{"formula": "TiSSe", "sg": "P3m1", "xc": "PBE+D3(BJ)", "density of states N(E) averaged over approximately EF ± 0.2 eV [states/eV per atom]": 0.251, "Fermi velocity averaged over the Fermi surface [10⁵ m/s]": 3.682}